Calculated properties

formula & system & functional & remark & mean ICOHP of the intact back bonds to N, O before the modification (surface Hf bonded to 1 Cl of the added atoms) [eV] & mean ICOHP of the intact back bonds to N, O after the modification (surface Hf bonded to 1 Cl of the added atoms) [eV] \\
\hline
HCl-adsorbed aminated monoclinic HfO$_{2}$(001) (7.6 HCl/nm² on a surface with 3.8 bridging NH$_{2}$/nm² and 3.8 bridging OH/nm²) & surface area of 1.05 nm² per cell & r2SCAN+rVV10 & a rebuilt layer, which a real surface needn't reach; from a provisional projection; the starting surface has a lower form & -4.55 & -4.73 \\